The O 1s core level of orthorhombic gadolinium scandate (#62) was studied in hybrid DFT (HSE06), where its binding energy relative to the valence band maximum equals 526.03 eV.
Within DFT (r2SCAN), the N 1s core level of monoclinic Ba2TaN3 (#15) (reference: TiN, in space group 225) is found to have a binding energy relative to the valence band maximum of 394.60 eV, a binding energy shift ΔEB of -2.57 eV, an initial-state shift of -3.00 eV and a screening contribution to the core-level shift of 0.43 eV.
The Sr 3d core level of SrCuO2 (Cmcm) (reference: strontium, in space group 225) was studied in DFT (r2SCAN), where its binding energy relative to the valence band maximum equals 132.09 eV, its binding energy shift ΔEB equals -2.11 eV, its initial-state shift equals -3.49 eV and its screening contribution to the core-level shift equals 1.39 eV.
The Ta 4f7/2 core level of Li4TaNb3O12 (R3) was studied in hybrid DFT (HSE06), where its binding energy relative to the valence band maximum equals 22.25 eV.
Within hybrid DFT (HSE06), the Al 2p3/2 core level of monoclinic aluminum niobate (#12) is found to have a binding energy relative to the valence band maximum of 70.55 eV.
The W 4f7/2 core level of rhombohedral Y6WO12 (#148) was studied in hybrid DFT (HSE06), where its binding energy relative to the valence band maximum equals 32.90 eV.
Within hybrid DFT (HSE06), the F 1s core level of rhombohedral YOF (R-3m) is found to have a binding energy relative to the valence band maximum of 681.32 eV.
The Se 3d5/2 core level of hexagonal K6CoSe4 (#186) was studied in hybrid DFT (HSE06), where its binding energy relative to the valence band maximum equals 51.55 eV.